Computed values

Calculations on a nanosheet of Bi3 Sb1 Te6 (+2% uniaxial strain along a shortest lattice vector) with DFT (r2SCAN) yield an ionization energy of 5.52 eV.
Calculations on tetragonal Sc2 Se4 Sn1 (I-4m2) with PET-MAD-S 1.6 (machine-learned potential) yield a shear modulus (Hill average) of 29.95 GPa, a Young's modulus (Hill average) of 76.52 GPa, an elastic constant C11 of 127.0 GPa, an elastic constant C12 of 38.45 GPa, an elastic constant C13 of 19.41 GPa and an elastic constant C33 of 111.3 GPa.